Simulation summary

Hf5CuPb3 (P63/mcm), r2SCAN structure by HSE06 + Boltzmann transport with a constant mean free path (remark: the same calculation in r2SCAN missed its lab check; a component's sign depends on the scattering that is assumed; may not be converged; so anisotropic that a polycrystal's value can lie far from the mean) => ordinary low-field Hall coefficient R_H for B ∥ a at 295 K (negative for electrons) -0.550 ×10⁻¹⁰ m³/C, ordinary Hall resistivity per unit field ρ_H/B at 295 K for weak B along c (negative for electron-like conduction) 0.419 ×10⁻¹⁰ m³/C, orientation-averaged normal Hall coefficient at 295 K (low field, negative for n-type conduction) -0.227 ×10⁻¹⁰ m³/C
tetragonal Nb₃Be₂ (P4/mbm, no. 127), r2SCAN-relaxed structure by PBEsol + Boltzmann transport with a constant relaxation time (remark: the same calculation in r2SCAN missed its lab check on Hall coefficients for a constant mean free path) => ordinary low-field Hall coefficient R_H for B ∥ a at 295 K (negative for electrons) 1.52 ×10⁻¹⁰ m³/C, ordinary Hall resistivity per unit field ρ_H/B at 295 K for weak B along c (negative for electron-like conduction) 2.24 ×10⁻¹⁰ m³/C, orientation-averaged normal Hall coefficient at 295 K (low field, negative for n-type conduction) 1.76 ×10⁻¹⁰ m³/C
cubic cobalt disilicide (Fm3̄m, no. 225), platinum at an interstitial site by optB86b-vdW on r2SCAN geometries (remark: not checked against measurements; it pushes an atom of Co off its site) => Pt defect formation energy (reference: elemental bulk Pt) -0.33 eV
fcc Ir(111)/CsCl-type IrAl(110) interface, stacking listed from the bottom, 15:8 coincidence supercell, up to 1.9% strain, close-packed rows aligned by PBEsol + Landauer transport (remark: the same calculation in r2SCAN missed its lab check on sharp joins of pure metals; an idealized interface) => specific resistance 4.14 fΩ m², electron reflection coefficient R (mean), bottom Ir side incidence 91.0 %, averaged electron reflection probability from the overlying IrAl side 49.3 %, Landauer conductance divided by cross-sectional area 0.1695 ×10¹⁵ S/m²
Ta_Al at the 180° domain wall parallel to (101̄0) in hexagonal wurtzite AlN, zigzag-type IDB*, defect charge state +2, defect coverage of one per 185 Å² of wall by r2SCAN on r2SCAN+rVV10 geometries (remark: not checked against measurements; uncorrected for its images' field, which can attract the wall) => E_bind (defect–wall, positive when attractive) 0.106 eV, magnitude of ΔE between the domains on either side of the wall 0.000 eV
orthorhombic iridium monosilicide (Pnma, no. 62), vacant iridium site by r2SCAN (remark: the perfect crystal would probably distort at 0 K; the crystal distorts easily, so it may depend on the cell) => relaxation volume V_rel calculated with a supercell of 96 lattice sites -3.6 Å3
gaseous MnMe(CO)4, name: tetracarbonyl(methyl)manganese by ωB97M-V//ωB97X-D3(BJ) => energy change of the anion on relaxation from the neutral geometry -0.29 eV
SF₆/Ta(110), clean surface, coverage 0.81 × 10¹⁴ cm⁻², molecular state by r2SCAN+rVV10 (remark: this method missed its lab check; at best metastable, as a reacted form is lower in r2SCAN+rVV10) => binding energy to the surface (negative if bound) -0.23 eV
H* + SiCH₃* → Si* + CH₄* on Ni(111) by RPBE//rev-vdW-DF2 (remark: not checked against measurements) => Δ_rE for separately adsorbed species 0.59 eV
MeOH adsorbed on diamond(100)-(2×1), with one H on each dimer atom, coverage 0.99 × 10¹⁴ cm⁻², molecular state by ωB97M-V//r2SCAN+rVV10 (remark: not checked against measurements) => binding energy to the surface (negative if bound) -0.23 eV
aqueous-phase Si–N bond cleavage by H2O in the silicon nitride model cluster Si(OH)₂F-NHSiH₃, associative mechanism, in pure water, 3 extra water molecules treated explicitly by r2SCAN-D4/SMD//B3LYP-D4 (remark: this method missed its lab check; ωB97M-V's Si-N barriers are far below those from measured etch rates) => Gibbs free energy of activation ΔG‡ at 25 °C for the greatest climb from the reactants or any previously reached minimum 42.5 kJ mol⁻¹, log10 of the per-bond transition state theory rate in s⁻¹ at 25 °C in pure H2O 5.4
gas-phase reaction CH₃CHF⁻ → CH₃CH + F⁻, parent molecule: 1-fluoroethyl radical by ωB97M-V//ωB97X-D3(BJ) (remark: not checked against measurements; a ground state's spin is unsure) => dissociation energy D_0 2.00 eV
P at the Σ5 [001] symmetric tilt grain boundary with (210) boundary plane in fcc Rh, at interstitial sites, 3.1 atoms nm⁻² of solute by PBEsol + Landauer transport (remark: the same calculation in r2SCAN missed its lab check on pure metals' clean boundaries; may not be converged) => excess specific resistance relative to the clean boundary 0.070 fΩ m², specific resistance 0.387 fΩ m², mean electron reflectivity 47.6 %, Landauer conductance divided by cross-sectional area 1.228 ×10¹⁵ S/m²
gas-phase reaction CH3CHO → CH3CO + H by ωB97M-V//PBE0-D3(BJ) in PySCF (remark: not checked against measurements) => reaction enthalpy at 298 K 371.7 kJ mol⁻¹
gas-phase ion-pair formation e⁻ + WCl5(NEtMe) → WCl5⁻ + NEtMe⁺ (rearranged) + e⁻ by B2GP-PLYP-D3(BJ)//ωB97X-D3(BJ) (remark: not checked against measurements) => 0 K thermochemical threshold energy 4.47 eV
amorphous In-Ga-Zn oxide (In:Ga:Zn = 1:1:4), Zn atom (bonded to 4 O at 1.89 to 2.04 Å), defect-free, quenched sample 1 by r2SCAN with semicore states (remark: such values missed their lab check; a learned potential made the glass) => nuclear quadrupole coupling constant C_Q of ⁶⁷Zn 38.4 MHz
gaseous AsBr, name: arsenic monobromide by ωB97M-V//ωB97X-D3(BJ) => contribution of arsenic 4p atomic orbitals to the molecular orbital holding the excess electron in the relaxed anion 92 %, contribution of bromine 4p atomic orbitals to the molecular orbital holding the excess electron in the relaxed anion 6 %, root-mean-square radius of the excess electron's orbital at the optimized anion geometry 1.8 Å
dehydrated amorphous SiO₂ with strained, exposed Si sites and 1.4 free OH/nm², C atom (bonded to 2 H, C and Si) of intact adsorbed Si(nPr)(OMe)3, 0.69 nm⁻² coverage by HSE06 ΔSCF on r2SCAN+rVV10 geometries (remark: not checked against measurements; one small patch, and a learned potential made the glass; the surface is metastable, as it has a lower form) => core-level C 1s binding-energy shift (relative to C bonded to 2 H, C and Si in gaseous Si(nPr)(OMe)3) 0.94 eV
RuO(chd) adsorbed on Ru(0001), chd: 1,3-cyclohexadiene by RPBE//rev-vdW-DF2 (remark: the same calculation in rev-vdW-DF2 missed its lab check) => energy of formation from Ru(s), CH₄(g), H₂O(g) and H₂(g) 7.71 eV
zinc-blende Ge₀.₅Si₀.₅ (F4̄3m, no. 216), nickel at an interstitial site, ordered host, 1×10²⁰ defects per cm³ in charge state 0 by PBEsol (partly with r2SCAN force constants) + T-matrix and Boltzmann transport (remark: the same calculation in r2SCAN missed its lab check; the real, disordered material conducts heat much less well; rough, as an atom is too loosely held to be harmonic) => mode-averaged phonon-defect scattering rate at 0.5 THz with only the interatomic force constants (IFCs) perturbed 0.0049 ns⁻¹, mode-averaged phonon-defect scattering rate at 1 THz with only the interatomic force constants (IFCs) perturbed 0.090 ns⁻¹, mode-averaged phonon-defect scattering rate at 1.5 THz with only the interatomic force constants (IFCs) perturbed 0.68 ns⁻¹, mode-averaged phonon-defect scattering rate at 2 THz with only the interatomic force constants (IFCs) perturbed 8.8 ns⁻¹, mode-averaged phonon-defect scattering rate at 3 THz with only the interatomic force constants (IFCs) perturbed 56 ns⁻¹, mode-averaged phonon-defect scattering rate at 4 THz with only the interatomic force constants (IFCs) perturbed 54 ns⁻¹
monoclinic (P21/c) ZrO2 with Ti on 6.25% of the cation sites, clamped to the polar phase's (111) plane at +2% biaxial strain, in its own lowest orientation, one quasi-random Zr30Ti2O64 cell by HSE06 on r2SCAN+rVV10 geometries (remark: not checked against measurements) => theoretical E_gap (counting any defect levels) 4.86 eV
amorphous In-Zn oxide (In:Zn = 1:1), O atom (neighbours Zn at 1.97 Å (which has 3 O), In at 2.24 Å (5 O), In at 2.28 Å (6 O), In at 2.31 Å (5 O); 2.75 Å from the defect) at an O vacancy holding one H (charge +1; as H on metal; the missing O was bonded to 2 In and 1 Zn; nearest metals Zn at 1.9 Å, In at 1.9 Å, In at 2.1 Å, Zn at 3.4 Å and Zn at 3.5 Å) by HSE06 ΔSCF on r2SCAN geometries (remark: not checked against measurements; a learned potential made the glass; without the cell's charged background, about 0.2 eV higher per unit of positive charge) => O 1s binding energy relative to the average for oxygen in the defect-free film 0.23 eV
model native oxide of Mo: a-MoO₃, 4.1 OH nm⁻², reaction C2H5O* → C2H4 + OH* at a full inhibitor layer of ethanol (bound by EtOH + OH* → C2H5O* + H2O; 3.4 per nm²), 1.46 nm² periodic slab model by transition-state theory on ωB97M-V//r2SCAN+rVV10 (remark: r2SCAN+rVV10 missed its lab check on layers' densities and losses; from a constrained structure, not a true saddle; one patch of a glass that a learned potential made; the loss may only thin the layer; with estimated vibrations) => log10 of the net rate per site in s⁻¹ at 150 °C, ignoring competing reactions -8.2, log10 of the net rate per site in s⁻¹ at 250 °C, ignoring competing reactions -4.1, log10 of the net rate per site in s⁻¹ at 350 °C, ignoring competing reactions -1.3, log10 of the net rate per site in s⁻¹ at 450 °C, ignoring competing reactions 0.8
amorphous InGaZnO4 of low density (5.24 g/cm³), O atom (bonded to 2 Ga and 1 Zn; 3.40 Å from the defect) at interstitial H (charge -1; as a hydroxyl; nearest metals Ga at 2.4 Å, Zn at 2.5 Å, Ga at 3.1 Å, Ga at 3.6 Å and Zn at 3.6 Å) by LAK on r2SCAN geometries (remark: such values missed their lab check; a learned potential made the glass; it may ionize in a larger cell; metals trap two of the electrons, and in HSE06 such forms are almost never as stable as charge +1; includes a lasting rearrangement of the glass) => ¹⁷O NMR quadrupolar coupling parameter C_Q 4.82 MHz